First-principles data

compound, symmetry, case, theory, remark, result, measured
ZrSiGe, Pm, -, DFT (r2SCAN), -, N(E) within ~0.4 eV of E_F 0.285 states/eV per atom; polycrystalline shear modulus in the Voigt-Reuss-Hill approximation 90.16 GPa; Young's modulus (Voigt–Reuss–Hill average) 217.3 GPa; ΔE_mix vs. Cmcm ZrSi2 and Cmcm ZrGe2 15.99 meV atom⁻¹; Poisson's ratio ν_H in the Hill approximation 0.205; longitudinal wave speed c_L in a polycrystal 6.324 km/s, -
Zr2Hf, P6/mmm, "neutral interstitial Hf, Zr-rich case, periodic cell with 36 atoms", r2SCAN+SOC, doubtful: it includes the strain energy of another functional's geometry, defect formation enthalpy ΔH_f 4.7 eV, -
Al7InPAs7, Cm, "neutral vacancy on the As sublattice (site 1 of 5), pure-element reservoirs, 32-atom supercell", DFT (PBEsol), -, defect formation enthalpy ΔH_f 3.8 eV, -
La2Ti2O7, C2/m, "neutral Ti vacancy, 33-atom cell", DFT (LDA), -, computed largest spacing between adjacent energy levels near the Fermi level 1.791 eV; computed gap between the highest occupied and lowest unoccupied levels 1.791 eV, "undoped La2Ti2O7 (monoclinic perovskite, P21): band gap = 3.8 eV"
HgPtCs2Br6(100), I4/mmm, 11.7 Å thick film, hybrid DFT (HSE06), -, computed direct band gap 2.144 eV, -
Cd5S4Se(100), I-4, 13.9 Å thick film, hybrid DFT (HSE06), -, surface energy per unit area 0.7 J/m2, -
NiTeO2, P1, "neutral vacancy on the Ni sublattice (site 4 of 4), pure-element reservoirs, 32-atom supercell", DFT (PBEsol), -, defect formation enthalpy ΔH_f 0.2 eV, -
Al2Cu2STe3, C2, "substitutional Cl impurity at the Te site (site 1 of 2), 1 out of 12", DFT (r2SCAN), -, a 12.85 Å; cell parameter along the b axis 5.885 Å; c lattice constant 5.900 Å; avg. dopant–NN distance (4 neighbors) 2.936 Å; volumetric strain based on volume per atom 0.498 %, -
Al2CuPt, Fm-3m, "neutral antisite Pt on the Cu sublattice, pure-element reservoirs, 32-atom supercell", DFT (LDA), doubtful: it includes the strain energy of another functional's geometry, defect formation enthalpy ΔH_f -1.3 eV, -
Al2YLa, P4/mmm, -, DFT (r2SCAN), -, a 3.715 Å; c lattice constant 7.391 Å; crystal density 4.587 g cm⁻³; mean nearest-neighbor separation 3.162 Å; minimum interatomic distance 3.108 Å, -
Hf3Zr3NbN7, Cm, "O substituting for N (site 5 of 7), 1 in 21", hybrid DFT (HSE06), -, ΔE_sub -0.8 eV, -
VFrTe2, C2/c, "substitutional Cs impurity at the Fr site, with 12.5% cesium", DFT (PBEsol), "doubtful: the moment doesn't fit the electron count, so bands are partly filled on this k-mesh", N(E) within ~0.4 eV of E_F 0.713 states/eV per atom; spin polarization near the Fermi level -0.18 %; net magnetic moment of the simulation cell (spin only) 4.26 μ_B; maximum local spin moment 0.747 μ_B, -
Pd2AuGa2, P4/mbm, -, PET-OMat-S (machine-learned potential), -, elastic stiffness constant C44 46.77 GPa; Poisson's ratio ν_H in the Hill approximation 0.381; longitudinal wave speed c_L in a polycrystal 3.916 km/s; v_t (polycrystal) 1.717 km/s; Debye temperature from elastic constants 229.5 K, -
HfGe2Si3N8, R-3m, "substitutional Sn impurity at the Si site, 1 out of 6", r2SCAN+rVV10, -, computed largest spacing between adjacent energy levels near the Fermi level 1.469 eV; computed gap between the highest occupied and lowest unoccupied levels 1.469 eV, -
magnesium dititanate, C2/c, "substitutional Bi impurity at the Ti site, 1 out of 12", DFT (r2SCAN), -, net magnetic moment of the simulation cell (spin only) 1 μ_B; maximum local spin moment 0.158 μ_B, -
CuPdPt2Sc4, R-3m, "neutral antisite Pd on the Pt sublattice, periodic cell with 32 atoms", HSEsol, -, N(E) within ~0.4 eV of E_F 0.475 states/eV per atom, -
SnGa2Sc5, Fmmm, "substitutional Zn impurity at the Sn site, 1 out of 4", hybrid DFT (HSE06), -, ΔE_sub 1.6 eV, -
AgRbO2(100), C2/c, 13.1 Å thick film, vdW-DF-C09, -, computed direct band gap 0.957 eV, -
Ag5La4Sr(110), P4/mmm, 5.3 Å thick film, DFT (PBEsol), "doubtful: the cells may differ in a second way, such as a distortion that only some of them made, so their differences needn't come from the stated change", surface energy per unit area 0.8 J/m2, -
Ga4Ti2Sc, I4/mmm, "neutral antisite Ga on the Sc sublattice, periodic cell with 28 atoms", hybrid DFT (HSE06), -, N(E) within ~0.4 eV of E_F 0.521 states/eV per atom, -
AlGaBa(11-20), P-6m2, 4.4 Å thick film, r2SCAN+D3(BJ)-ATM, -, surface energy per unit area 0.8 J/m2, -
In4PtIrSc2, Amm2, "neutral vacancy on the Sc sublattice (next to 2 Ir), pure-element reservoirs, 24-atom supercell", DFT (PBEsol), -, defect formation enthalpy ΔH_f 2.8 eV, -
OsThSi3, I4mm, "neutral antisite Th on the Os sublattice, periodic cell with 25 atoms", r2SCAN+D3(BJ), -, N(E) within ~0.4 eV of E_F 0.473 states/eV per atom, -
SnNiRhLaAs(100), P4/nmm, 4.3 Å thick film, r2SCAN+rVV10, -, surface energy per unit area 1.2 J/m2, -